Calculated properties

compound, space group, case, method, mean outward shift of the defect site's first shell of neighbours [Å], largest shift of a host atom [Å]
rhombohedral Ga5N4As, R3m, "neutral gallium vacancy (site 5 of 5), 30-atom host supercell", r2SCAN meta-GGA, 0.258, 0.286
monoclinic Sn3Ge4Se2Te5, Cm, "neutral germanium vacancy (site 1 of 4), 42-atom host supercell", r2SCAN meta-GGA, 0.089, 0.286